Simulation summary

* InAlS3 (I41/amd): r²SCAN formation energy -0.98 eV per atom